Calculated properties

Compound, Space group, Case, Functional, Remark, Result
α-iron(II) molybdate, -, "bismuth substitutional on iron (Bi_Fe) (site 1 of 2), 1/4 substitution", OFR2, -, average DOS within approximately ±0.4 eV of the Fermi level 0.286 states/eV per atom; spin polarization around the Fermi energy -87.47 %; total spin magnetic moment of the cell 11 μ_B; largest on-site spin moment 3.574 μ_B
monoclinic Rh4Sn3Sb, #6, -, vdW-DF-C09, -, average DOS within approximately ±0.4 eV of the Fermi level 0.436 states/eV per atom
Sr2Pt4CuAl3, P-4m2, -, HSEsol, -, average DOS within approximately ±0.4 eV of the Fermi level 0.374 states/eV per atom
tetragonal LaV2Si2C, #123, -, LDA, -, average DOS within approximately ±0.4 eV of the Fermi level 0.639 states/eV per atom
low-temperature orthorhombic lanthanum cuprate, -, "potassium substitutional on lanthanum (K_La), 1/8 substitution", r2SCAN+SOC, "doubtful: the average over energy may be far from the value at the Fermi level itself, and can even change the other way", average DOS within approximately ±0.4 eV of the Fermi level 0.211 states/eV per atom
rhombohedral SnSi3C, #160, "neutral silicon vacancy defect (Vac_Si) (site 1 of 6), calculated in a cell of 40 atoms", r2SCAN+SOC, -, average DOS within approximately ±0.4 eV of the Fermi level 0.154 states/eV per atom
orthorhombic ordered AgSn0.5Si0.5Te2, #42, "neutral tin vacancy defect (Vac_Sn), calculated in a cell of 32 atoms", PBEsol, -, average DOS within approximately ±0.4 eV of the Fermi level 0.386 states/eV per atom
orthorhombic Ti4NiAgAl6, #44, "neutral nickel-on-aluminum antisite defect (Ni_Al) (site 4 of 6), calculated in a cell of 24 atoms", HSE06, -, average DOS within approximately ±0.4 eV of the Fermi level 0.522 states/eV per atom